We ran r2SCAN+rVV10 on MgZnP$_{2}$Se$_{6}$ (No. 4) and found that its heat of formation is -0.6 eV atom⁻¹.

When chromium molybdate (Cr$_{2}$Mo$_{3}$O$_{12}$) (No. 15) is calculated with r2SCAN+U, the V/N is 17 Å³/atom.

When copper(II) pyrovanadate (Cu$_{2}$V$_{2}$O$_{7}$) (No. 63) is calculated with r2SCAN+U+rVV10, the shear modulus μ is 35 GPa and the Young's modulus is 90 GPa.

We ran HSE06 on Li$_{3}$CuO$_{2}$ (No. 132) and found that its computed E$_{g}$ is 3.1 eV.

We ran r²SCAN on Ir$_{4}$Cu$_{2}$Ga$_{9}$ (No. 157) and found that its V/N is 16 Å³/atom.

We ran r2SCAN, against HSE06's band edges on a sodium substitutional on strontium (Na$_\text{Sr}$) in Sr$_{2}$TiGeO$_{6}$ (No. 225) and found that its donor CTL below the CB minimum is 4.14 eV, its dopant acceptor ionisation energy from the valence-band edge is 0.35 eV and its ionisation energy of the defect's deepest level with respect to the closer band edge is 0.35 eV.

We ran r²SCAN on Ba2SrVO4N (P21/c) and found that its ρ$_{calc}$ is 5.46 g/cc, its formation energy with respect to competing phases is 23 meV per atom and its cohesive energy E$_{c}$ is 5.66 eV atom⁻¹.

When the (001) face of MoSb$_{2}$S (No. 11) is calculated with r²SCAN, the surface energy is 0.4 J m-2.

We ran r²SCAN on Mg$_{3}$Pd$_{20}$Si$_{6}$ (No. 139) and found that its shear modulus μ is 48 GPa and its Young's modulus is 130 GPa.

We ran r²SCAN on the (0001) face of Ta$_{9}$Nb$_{7}$C$_{12}$N$_{6}$ (No. 162) and found that its workfunction is 3.5 eV.

We ran HSE06 on MgAlSiN$_{3}$ (No. 9) and found that its computed min. direct gap is 5.80 eV.

We ran r²SCAN on Mg$_{2}$TaN$_{3}$ (No. 15) and found that its V/N is 10 Å³/atom.

We ran HSE06 on BePtBr$_{6}$ (No. 8) and found that its computed E$_{g}$ is 1.4 eV.

We ran r²SCAN on MnV$_{2}$S$_{3}$ (No. 71) and found that its ρ$_{calc}$ is 4.23 g/cc, its formation energy with respect to competing phases is 88 meV per atom and its cohesive energy E$_{c}$ is 4.73 eV atom⁻¹.

We ran r²SCAN on intermetallic NaSc5Ir4Au2 (P4/mmm) and found that its shear modulus μ is 55 GPa and its Young's modulus is 141 GPa.

When the (102) face of KW$_{3}$Te$_{3}$ (No. 62) is calculated with r2SCAN+rVV10, the surface energy is 0.3 J m-2.

We ran r²SCAN on Rh$_{5}$Cu (No. 123) and found that its magnetic moment per atom is 0.0 μ_B/atom.

We ran r²SCAN on NaTa11B4Bi2 (I-4m2) and found that its ⟨γ⟩_Wulff is 0.72 J m-2, its fractional area of the dominant set of symmetry-equivalent faces on the Wulff polyhedron is 76 %, its Wulff shape flatness is 5.96, its equilibrium crystal shape (ECS) elongation is 1 and its nanoparticle formation energy (size 5 nm) is -0.228 eV atom⁻¹.

When Nb$_{3}$Te$_{2}$Br$_{4}$ (No. 2) is calculated with r2SCAN+D4, the bulk modulus B$_{0}$ is 29 GPa.

When CuMnS$_{2}$ (No. 33) is calculated with r²SCAN, the V/N is 19 Å³/atom.

We ran r²SCAN on CuPS (Pnma) and found that its shear modulus μ is 44 GPa and its Young's modulus is 113 GPa.

We ran r²SCAN on MnCoP (No. 62) and found that its heat of formation is -0.6 eV atom⁻¹.

When Pt$_{2}$Cu (No. 164) is calculated with r²SCAN, the shear modulus μ is 75 GPa and the Young's modulus is 204 GPa.

When BaPtAu$_{4}$ (No. 191) is calculated with r²SCAN, the V/N is 22 Å³/atom.